When gaseous NiI2⁻ (doublet, anion of: nickel diiodide) is calculated with ωB97X-D3(BJ), the Ni-I distance (center to ligand) is 2.445 Å and the I-Ni-I angle is 180 degrees.

We ran hybrid DFT (HSE06) on a vacancy on the Si sublattice in sinoite (disilicon dinitride oxide) (charge -3, spin 1/2, about C1 symmetry, nucleus: N with 3 Si at 1.69 to 1.75 Å, 2.79 Å from the atom with the most spin) and found that its isotropic ¹⁴N hyperfine coupling a is 2.74 MHz, its axial ¹⁴N hyperfine coupling b (A∥ = a + 2b) is 1.61 MHz, its quadrupole coupling eQVzz/h of ¹⁴N is -2.17 MHz, its field-gradient asymmetry η is 0.04, its net spin on the atom (in its Voronoi cell) is 0.025 electrons and its net s spin on the atom (in its PAW sphere) is 0.001 electrons.

When the reaction HfCp(NMe2)3 → C11H22HfN3* + H* (by C-H scission; HfCp(NMe2)3 = (cyclopentadienyl)tris(dimethylamido)hafnium) at a full inhibitor layer of acetylacetone (enol) (bound by Hacac → C5H7O2* + ½ H2; 2.5 per nm²) on Ru (0001), bare (1.57 nm² supercell) is calculated with rev-vdW-DF2//r2SCAN+rVV10 (remark: not checked against measurements; the inhibitors move aside, over an unknown barrier), the transition-state energy (relative to the separated reactants) is 0.60 eV, the activation barrier (from the adsorbed state) is 1.46 eV, the shift of the transition-state energy by the inhibitor (inhibited less uninhibited surface, each at its best site) is 2.93 eV and the reaction energy (from the separated reactants to the adsorbed products) is 0.33 eV.

We ran HISS on a C dangling bond (three Si back bonds) near the interface of SiO₂ with the polar faces of 4H-SiC (0.8 Å into the 4H-SiC from interface 2, the C face, (000-1), of 4H-SiC against SiO2, total charge 0, reaction: C-H → bare C + H on a nearby anion) (remark: one path at one site in one model; the same calculation in HSE06 missed its lab check) and found that its forward barrier is 2.86 eV, its reverse barrier is 0.42 eV and its reaction energy (final less initial state) is 2.44 eV.

When NH₃ on the 2×1 Ge(100) surface, each dimer half OH- and half H-terminated, with the OH ends all on one side of the row (0.78 intact molecules per nm²) is calculated with RPBE-D3//r2SCAN+rVV10 (remark: not checked against measurements), the adsorption energy (negative if bound) is -0.62 eV.

We ran r2SCAN+rVV10 on AlN(10-10), with one OH on each top Al and one H on each top N, after replacing 1.1 OH per nm² by Cl (0.93 nm² cell) (remark: the starting surface has a lower form) and found that its mean Bader charge before the modification (surface Al bonded to 1 Cl of the added atoms) is 2.52 e, its mean Bader charge after the modification (surface Al bonded to 1 Cl of the added atoms) is 2.50 e, its mean length of the intact back bonds to N before the modification (surface Al bonded to 1 Cl of the added atoms) is 1.893 Å and its mean length of the intact back bonds to N after the modification (surface Al bonded to 1 Cl of the added atoms) is 1.882 Å.

When Au on In's site in bixbyite In2O3 [Ia-3] (S6-symmetric In site, charge +2, no free-carrier scattering, 1e20 defects/cm³) is calculated with r2SCAN + T-matrix and Boltzmann transport (remark: this method missed its lab check on dopants that give free carriers), the mean phonon-defect scattering rate from the mass change alone (0.5 THz) is 0.0083 ns⁻¹, the mean phonon-defect scattering rate from the mass change alone (1 THz) is 0.15 ns⁻¹, the mean phonon-defect scattering rate from the mass change alone (1.5 THz) is 1.0 ns⁻¹, the mean phonon-defect scattering rate from the mass change alone (2 THz) is 5.7 ns⁻¹, the mean phonon-defect scattering rate from the mass change alone (3 THz) is 35 ns⁻¹ and the mean phonon-defect scattering rate from the mass change alone (4 THz) is 28 ns⁻¹.

We ran hybrid DFT (HSE06) on Ge on W's site in 2H-WSe2 [P63/mmc] and found that its zero phonon line (hole capture at charge -2) is 0.92 eV, its relaxation energy (hole capture at charge -2) is 0.07 eV, its emission peak if radiative (hole capture at charge -2) is 0.85 eV and its emission width at 300 K (hole capture at charge -2) is 0.14 eV.